Calculated properties

A C atom (in C14H17Ru; bonded to C and Ru, and to 3 Ir of the surface) of reacted Ru(EtCp)2 (split into C14H17Ru (on Ir) and H (on Ir)) on bare Ir(111) slab (θ = 0.98 nm⁻²) was studied in RPBE ΔSCF on r2SCAN+rVV10 geometries (remark: not checked against measurements; other products may be lower), where its C 1s XPS chemical shift vs. C bonded to H, 2 C and Ru in the free Ru(EtCp)2 molecule (non-hydrogen neighbours at 1.43, 1.43 and 2.18 Å), after addition of the work function of the adsorbate-free surface equals -0.20 eV.
a stack of MoS2, WS2 and WS2 (bottom to top) in AbA BcB CbC stacking (stacking sequence read from the bottom up, capital letters denote anions, lattice-matched by strain) was studied in r2SCAN+rVV10 (remark: not checked against measurements), where its number of electrons transferred per unit area from layer 1 to layer 2 above it equals 0.69 ×10¹² cm⁻² and its number of electrons transferred per unit area from layer 2 to layer 3 above it equals 0.04 ×10¹² cm⁻².
Within scalar-relativistic r2SCAN, a single gas-phase pair of neutral Li and Mo atoms (lowest state identified, negative values mean the molybdenum end is negative) is found to have a dipole moment at a separation of 0.1 Å of 0.46 D, a dipole moment at a separation of 0.125 Å of 0.45 D, a dipole moment at a separation of 0.15 Å of 0.46 D, a dipole moment at a separation of 0.2 Å of 0.49 D, a dipole moment at a separation of 0.25 Å of 0.55 D and a dipole moment at a separation of 0.3 Å of 0.65 D.
Within r2SCAN on r2SCAN+rVV10 geometries, a C atom (in C8H10O2Ru; bonded to O and Ru, and to 3 W of the surface; C-O 1.31 Å, C-Ru 2.03 Å, C-surface W 2.19 to 2.33 Å) of reacted tricarbonyl(2,3-dimethylbutadiene)ruthenium (split into C8H10O2Ru (on W) and CO (on W)) on bare W(110) slab (θ = 0.88 nm⁻²) (remark: other products may be lower) is found to have a ground-state partial charge on C from Bader analysis of 0.03 e, a q<sub>Bader</sub>(C) with the core hole (hole charge included) of -0.57 e and an adsorbate Bader electron gain in the core-hole state (overstates charge transfer) of 1.05.
Within DFT (PBEsol), the Pt cluster of 4 atoms on the hydroxylated α-Al<sub>2</sub>O<sub>3</sub>(0001) surface, with 15.3 bridging OH per nm² (lowest-lying isomer found, unreacted with the support) (remark: the same calculation in r2SCAN+rVV10 missed its lab check; the program warned about an electronic state) is found to have an adatom detachment energy (one atom, final state an isolated adatom) of 2.39 eV and an average binding energy per atom of the supported cluster, free-atom reference (positive = bound) of 3.82 eV.
crystalline InGaZnO<sub>4</sub> (R3m) at a substitutional Hf doping level of 1.4×10²¹/cm³ (Zn-site fraction 11.1%) (layered Ga/Zn ordering, periodically repeated neutral impurities, r2SCAN lattice of the pure host crystal, spin-orbit coupling not included) was studied in HSE06 on r2SCAN geometries (remark: not checked against measurements), where its doped-to-undoped band velocity ratio at the Fermi surface, corrected for supercell band folding equals 1.04, its band-unfolding weight on the Fermi surface equals 98 %, its contribution of hafnium orbitals to the band on the Fermi surface (FS) equals 1.1 % and its contribution of the replaced host atom to the band at the Fermi surface before doping equals 1.2 %.
A Si<sub>Ga</sub>-H<sub>i</sub> pair in zinc-blende gallium(III) phosphide (lowest formation energy configuration for each q) was studied in r2SCAN meta-GGA (remark: the pair may not be bound; not checked against measurements), where its relaxation volume at charge +2, Fermi level at the top of the valence band equals 10.1 Å3, its relaxation volume ΔV<sub>rel</sub> of the +2 charge state, Fermi energy at the conduction band edge equals 4.0 Å3, its (dE_f/dε_∥)_min over orientations, (001) biaxial strain, tension positive, q = +2, E<sub>F</sub> = E<sub>VBM</sub> equals -81 meV/%, its upper bound over defect orientations of the formation energy change per unit tensile biaxial strain in the (001) plane, charge +2, Fermi level at VBM equals -55 meV/%, its rate of change of the formation energy with uniaxial-stress tensile strain along [110], q = +2, Fermi energy at the valence band edge, lowest value over orientations equals -63 meV/% and its maximum strain derivative of the defect formation energy over orientations, uniaxial tension along [110], charge state +2, Fermi level at the VBM equals -15 meV/%.
Within scalar-relativistic CCSD(T), a single gas-phase pair of neutral Br and Au atoms (vs. E<sub>cm</sub>, classical scattering on the repulsive part of V(r), lowest state found) (remark: not checked against measurements; less sure, as one determinant describes the pair poorly) is found to have a MTCS at 1000 eV of 1.87 Å² and a MTCS at 3000 eV of 1.03 Å².
A P atom (in PH2; bonded to 2 H, and to 3 Co of the surface) of reacted PH3 (split into PH2 (on Co) and H (on Co)) on bare Co(0001) slab (θ = 1.19 nm⁻²) was studied in PBEsol ΔSCF on r2SCAN+rVV10 geometries (remark: not checked against measurements; other products may be lower), where its P 2p3/2 BE shift from P with 3 bonded H neighbors in PH<sub>3</sub> vapor (WF of the adsorbate-free surface added) equals -2.37 eV.
HI* → H* + I* on O-precovered Mo(110) (10.7 O/nm²) (cell cross-section 1.12 nm^2) was studied in harmonic transition-state theory on rev-vdW-DF2 (remark: this method missed its lab check on clean surfaces' barriers; the layer has a lower arrangement that the search missed; the saddle is mainly another motion than the bond's breaking), where its base-10 logarithm of the forward reaction rate constant in s⁻¹ at 200 °C equals 10.2, its base-10 logarithm of the forward reaction rate constant in s⁻¹ at 300 °C equals 10.7 and its base-10 logarithm of the forward reaction rate constant in s⁻¹ at 400 °C equals 11.0.
Within ωB97M-V//ωB97X-D3(BJ), gaseous Ti(iPr)(OMe)2 (name: isopropyldimethoxotitanium) (remark: not checked against measurements; a ground state's spin is unsure) is found to have an adiabatic electron affinity of 0.23 eV.
Within B2GP-PLYP-D3(BJ)//ωB97X-D3(BJ), the gas-phase dissociative electron attachment e⁻ + BH(NMe2) → BH + NMe2⁻ (remark: not checked against measurements) is found to have a 0 K thermochemical threshold energy of 4.29 eV.